First-principles data

Formula & Space group & Case & Functional & Remark & Result \\
\hline
BaNbP$_2$O$_8$ & C2/m & Cl on the O site (site 2 of 3), site fraction 1/24 & DFT-r2SCAN & doubtful: the average over energy may be far from the value at the Fermi level itself, and can even change the other way & electronic density of states near the Fermi level (within about 0.4 eV) 0.484 states/eV per atom \\
CuAl$_8$ & - & film with its surfaces parallel to the (100) planes, approximately 8 Å thick, {110} in cubic notation, with titanium replacing the outermost aluminum & DFT-HSE06 & - & electronic density of states near the Fermi level (within about 0.2 eV) 0.463 states/eV per atom \\
ScPd$_5$S & P4/mmm & neutral Sc antisite on the Pd site (12-fold site), 28-atom cell, μ$_i$ = μ$_i$(pure element) & MACE-MPA-0 (machine-learned potential) & - & E$_f$ 0.37 eV \\
Y$_2$PtTe & R3m & (11-20) surface plane, t$_{film}$ = 12.4 Å & MVS & - & vacuum work function 3.26 eV \\
ordered PbS$_{0.2}$Te$_{0.8}$ & C2/m & (010) surface plane, t$_{film}$ = 4.5 Å & rev-vdW-DF2 & - & CBM depth below vacuum 3.52 eV \\
Sc$_3$Zr$_3$MnSb$_2$ & P-62m & Re on the Mn site, 25% Re doping & PBEsol+DMFT & - & maximum PM-phase persistent d-shell moment 1.336 μ_B; highest instantaneous on-site magnetic moment of the d electrons 2.415 μ_B \\
Hf$_3$ZrCo$_4$Ni$_4$Zn$_4$ & P-43m & - & MS-B86bl & doubtful: it includes the strain energy of another functional's geometry & formation energy -0.34 eV per atom \\
AuAlClBr$_3$ & - & two-dimensional (2D) nanosheet & HSEsol & - & calculated maximum bandgap in the neighbourhood of the Fermi energy 4.420 eV; calculated HOMO-LUMO gap 4.420 eV \\
rock-salt hafnium(III) nitride & Fm-3m & Pt on the Hf site, site fraction 1/16 & DFT-r2SCAN & doubtful & substitutional energy 4.84 eV \\
KLi2As & R-3m & - & PET-OMat-S (machine-learned potential) & - & lowest zone-center optical phonon frequency (negative if imaginary) 66.89 cm-1 \\
B-tantalum(V) oxide & C2/c & (110) surface plane, t$_{film}$ = 9.1 Å & DFT-r2SCAN & - & nearest-neighbor distance averaged over all atoms 1.888 angstrom; slab thickness between the outermost nuclei 8.421 angstrom; shortest interatomic distance 1.795 angstrom \\
SrAl$_2$As$_2$ & P6$_3$/mmc & - & MACE-MPA-0 (machine-learned potential) & without LO-TO splitting & ω$_{max}$(Γ) 396 cm-1 \\
copper antimony disulphide & P-1 & neutral S vacancy (3-fold site), 32-atom cell, μ$_i$ = μ$_i$(pure element) & DFT-r2SCAN & - & E$_f$ 1.99 eV \\
ZrWMo$_2$S$_8$ & P-6m2 & Fe on the Mo site, site fraction 1/6 & OFR2 & doubtful: it includes the strain energy of another functional's geometry & substitutional energy 3.00 eV \\
WMnFeAl & F-43m & - & DFT-PBEsol & - & bulk modulus K 265 GPa \\
CaPd$_2$Sb & Pnma & - & DFT-PBEsol & - & formation energy -0.79 eV per atom \\
BaHCl$_2$ & P2/m & - & PET-MAD-S 1.6 (machine-learned potential) & - & formation energy -2.21 eV per atom \\
RuIr & P-6m2 & - & DFT-HSE06 & - & electronic density of states near the Fermi level (within about 0.2 eV) 0.699 states/eV per atom \\
MgSc$_2$MnO$_6$ & R-3 & (11-20) surface plane, t$_{film}$ = 7.9 Å & DFT-PBEsol & - & surface energy per unit area 1.34 J/m² \\
Ca$_3$Tl$_4$Al$_2$ & C2/m & - & DFT-r2SCAN & - & power reflection coefficient at 589 nm 61.23 %; optical constant n at 589 nm 3.265; imaginary part of the refractive index at 589 nm 3.937; optical constant n at 193 nm 0.519; imaginary part of the refractive index at 193 nm 1.857 \\
W$_3$Si$_4$ & I4/mmm & (100) surface plane, t$_{film}$ = 7.9 Å & DFT-HSE06 & - & electronic density of states near the Fermi level (within about 0.2 eV) 0.351 states/eV per atom \\
La$_3$Zn$_2$ & I4/mmm & (110) surface plane, t$_{film}$ = 7.9 Å & r2SCAN+SOC & doubtful: it includes the strain energy of another functional's geometry & surface energy per unit area 0.79 J/m² \\
MgPd$_4$Zn$_2$Ga & P4/mmm & neutral Pd vacancy, 32-atom cell, μ$_i$ = μ$_i$(pure element) & DFT-HSE06 & doubtful: it includes the strain energy of another functional's geometry & E$_f$ 1.99 eV \\
Cu$_7$Al$_6$ & R-3m & (10-11) surface plane, t$_{film}$ = 12.4 Å & SOGGA & - & vacuum work function 4.51 eV \\